formula & system & theory & formation energy [eV] \\
\hline
alpha-Ti3C2Si & point defect v_{C}^0, 48-atom supercell, elemental reference states & PET-OMat-S (machine-learned potential) & 2.40 \\